First-principles data

PBEsol predicts that the Hf_Ta defect in GeMn3Ta2 (R-3m, #166) (1 in 8) has a substitutional energy of -0.17 eV.
HISS gives a (11-20)-oriented surface of LaLi2NaP2 (P-3m1, #164) (10.7 Å film) a calculated electronic band gap of 1.80 eV.
HSE06 gives the Ga_Al defect in AlIrMgZr (F-43m, #216) (12.5% Ga) a calculated largest spacing between adjacent energy levels near the Fermi level of 1.429 eV and a calculated energy gap between occupied and unoccupied states of 1.429 eV.
WC predicts that a (101)-oriented surface of La4PdRh (P4/mcc, #124) (4.7 Å film) has an electronic density of states near the Fermi level (within about 0.2 eV) of 1.125 states/eV per atom.
AM05+U predicts that the F_O defect (site 3 of 3) in Ba2Fe3O8Y (P4/mmm, #123) (12.5% F) (remark: not the ground state) has an electronic density of states near the Fermi level (within about 0.4 eV) of 0.217 states/eV per atom, a spin polarisation in the vicinity of the Fermi level of -92.10 %, a net spin magnetic moment per cell of 13.97 μB and a maximum local spin moment of 4.269 μB.
HSE06+D3 predicts that ordered ReS0.5Te1.5 (P-1, #2) has a volume per atom of 23.5 A^3/atom.
PBEsol predicts that the (100) surface of BaCa3Pd (I4mm) (5.7 Å film) has an ionization potential (IP) of 2.48 eV.
r2SCAN gives a (001)-oriented surface of FeGeHf (I4/mmm, #139) (19.7 Å film) an electronic density of states near the Fermi level (within about 0.2 eV) of 0.554 states/eV per atom, a spin polarisation in the vicinity of the Fermi level of -23.35 % and a maximum local spin moment of 2.730 μB.
BLYP predicts that the Ti_Ge defect in Ge2N2O (Cm, #8) (1 in 12) (remark: doubtful: it includes the strain energy of another functional's geometry) has a substitutional energy of -4.36 eV.
r²SCAN+rVV10 gives the Mn_Fe defect in F6FeFr3 (Fm-3m, #225) (1 in 4) a net spin magnetic moment per cell of 19 μB and a maximum local spin moment of 4.168 μB.
vdW-DF-cx gives a neutral Zn-on-Pt antisite in IrPt2Zn (Cmmm) (32-atom cell) an electronic density of states near the Fermi level (within about 0.4 eV) of 0.702 states/eV per atom.
PBEsol predicts that a (101)-oriented surface of In4Sc4Y5 (I4/m, #87) (13.2 Å film) has an electronic density of states near the Fermi level (within about 0.2 eV) of 1.246 states/eV per atom.